DFT results

- Y3NiGa3Si2 (P-62m), (10-10) surface, 17.6 Å film: DFT (PBEsol) electronic density of states near the Fermi level (within about 0.2 eV) 0.434 states/eV per atom
- WRh<sub>3</sub>Al<sub>2</sub>, slab cut parallel to the (101) plane, approximately 11 Å in thickness, {301}-oriented in the parent tetragonal frame, gallium in place of the outermost aluminum: HSE06 hybrid DFT electronic density of states near the Fermi level (within about 0.2 eV) 0.269 states/eV per atom
- Ag₂CuSnSe₄ (I4̄, no. 82), (100) surface, 5.9 Å film: GAM electronic density of states near the Fermi level (within about 0.2 eV) 0.479 states/eV per atom
- Gd2AgZn (P4/mmm), (110) surface, 7.6 Å film: r2SCAN meta-GGA electronic density of states near the Fermi level (within about 0.2 eV) 0.979 states/eV per atom, spin polarization near the Fermi level 18.41 %, largest local spin magnetic moment μ<sub>spin</sub> 7.059 μ_B
- tetragonal TiPtNiZn (100) (#119), t<sub>film</sub> = 5.7 Å: DFT (PBEsol) electronic density of states near the Fermi level (within about 0.2 eV) 0.929 states/eV per atom
- tetragonal CaNiAsN (100) (#129), t<sub>film</sub> = 7.3 Å: HSE06 hybrid DFT electronic density of states near the Fermi level (within about 0.2 eV) 0.386 states/eV per atom
- Ti3Ru4Al, (100) film, about 9 Å thick ({110} on the underlying cubic axes): DFT (PBEsol) electronic density of states near the Fermi level (within about 0.2 eV) 0.681 states/eV per atom
- tetragonal PtPb<sub>2</sub> (#140): AM05 electronic density of states near the Fermi level (within about 0.2 eV) 0.513 states/eV per atom
- Ir<sub>3</sub>Ni, slab cut parallel to the (100) plane, approx. thickness 8 Å, Pt instead of the outermost Ir: DFT (PBEsol) electronic density of states near the Fermi level (within about 0.2 eV) 1.275 states/eV per atom, spin polarization near the Fermi level 0.21 %, largest local spin magnetic moment μ<sub>spin</sub> 0.292 μ_B
- orthorhombic NbRhAs<sub>2</sub> (100) (#62), t<sub>film</sub> = 8.5 Å: DFT-LDA electronic density of states near the Fermi level (within about 0.2 eV) 0.703 states/eV per atom
- trigonal Y<sub>3</sub>PSe<sub>2</sub> (#164): r²SCAN+D3(BJ) electronic density of states near the Fermi level (within about 0.2 eV) 0.374 states/eV per atom
- tetragonal U<sub>3</sub>Si (101), t<sub>film</sub> = 4.8 Å: HSE06 hybrid DFT electronic density of states near the Fermi level (within about 0.2 eV) 1.093 states/eV per atom
- Ta4AlGe (I422), (100) surface, 6.2 Å film: HSE06 hybrid DFT electronic density of states near the Fermi level (within about 0.2 eV) 0.836 states/eV per atom
- monoclinic HfW<sub>3</sub>C<sub>4</sub> (#12): HSE06 hybrid DFT electronic density of states near the Fermi level (within about 0.2 eV) 0.263 states/eV per atom
- hexagonal Ti<sub>4</sub>AuC<sub>2</sub>As (11-20) (#187), t<sub>film</sub> = 4.6 Å: HSE06 hybrid DFT electronic density of states near the Fermi level (within about 0.2 eV) 0.433 states/eV per atom
- MgLaIrGe<sub>2</sub>, slab cut parallel to the (100) plane, approx. thickness 12 Å, Sc instead of the outermost La: HISS electronic density of states near the Fermi level (within about 0.2 eV) 0.322 states/eV per atom
- tetragonal NiCu<sub>3</sub> (#139): HISS electronic density of states near the Fermi level (within about 0.2 eV) 0.230 states/eV per atom
- tetragonal Fe<sub>4</sub>CoPt<sub>2</sub>Ni (110) (#99), t<sub>film</sub> = 9.4 Å: HSE06 hybrid DFT electronic density of states near the Fermi level (within about 0.2 eV) 0.254 states/eV per atom, largest local spin magnetic moment μ<sub>spin</sub> 3.666 μ_B
- body-centered cubic Au (311), t<sub>film</sub> = 9.3 Å: HSE06 hybrid DFT (remark: doubtful) electronic density of states near the Fermi level (within about 0.2 eV) 0.219 states/eV per atom
- MgIrP (Pnma), (100) surface, 12.7 Å film: MGGAC (remark: doubtful) electronic density of states near the Fermi level (within about 0.2 eV) 0.375 states/eV per atom
- monoclinic PdBr<sub>3</sub> (#12), two-dimensional (2D) nanosheet, 3 ML: TASK (remark: doubtful: the cells may differ in a second way, such as a distortion that only some of them made, so their differences needn't come from the stated change) electronic density of states near the Fermi level (within about 0.2 eV) 0.794 states/eV per atom
- orthorhombic VBiO<sub>3</sub> (100) (#62), t<sub>film</sub> = 5.6 Å: DFT (PBEsol) electronic density of states near the Fermi level (within about 0.2 eV) 0.406 states/eV per atom, spin polarization near the Fermi level 90.02 %, largest local spin magnetic moment μ<sub>spin</sub> 0.909 μ_B
- trigonal Mg<sub>2</sub>ScPd<sub>2</sub> (0001) (#164), t<sub>film</sub> = 11.0 Å: TM (remark: doubtful) electronic density of states near the Fermi level (within about 0.2 eV) 0.585 states/eV per atom
- tetragonal Hf<sub>2</sub>Co<sub>2</sub>Au (100) (#127), t<sub>film</sub> = 10.4 Å: r²SCAN+rVV10 electronic density of states near the Fermi level (within about 0.2 eV) 0.980 states/eV per atom